Computed values

Compound  System  Theory  Result
bare Cu(111)  ordered monolayer of the phosphonic acid C4H11O3P (R-PO(OH)2 → RPO3* + H2, R = butyl), 3.64 molecules per nm², 1 per cell  rev-vdW-DF2  number of gauche bonds in the tails 0 per cell; mean number of bonds to the surface 5 per molecule; mean bond length from the molecule's O to the surface's Cu 2.09 Å
bare α-Al2O3(0001)  ordered monolayer of the sulfonic acid C18H38O3S (R-SO3H → RSO3* + H*, R = octadecyl, H* on a surface anion), 5.11 molecules per nm², 1 per cell  rev-vdW-DF2  number of gauche bonds in the tails 0 per cell; mean number of bonds to the surface 2 per molecule; mean bond length from the molecule's O to the surface's Al 2.00 Å